Computed values

SnGe3 (space group P3m1) (+0.5% biaxial strain in the (11-20) plane) was studied in vdW-DF-cx, where its density of states within about 0.2 eV of the Fermi level equals 0.071 states/eV per atom, its energy relative to the unstrained cell equals 0.520 meV/atom and its mean in-plane stress, positive in tension equals 0.600 GPa.

Cu3GaN (space group Pm-3m) was studied in DFT (PBEsol), where its density of states within about 0.2 eV of the Fermi level equals 0.372 states/eV per atom, its shear modulus (Hill average) equals 33.07 GPa, its Young's modulus (Hill average) equals 92.06 GPa, its elastic constant C11 equals 203.9 GPa, its elastic constant C12 equals 111.2 GPa and its elastic constant C44 equals 26.31 GPa.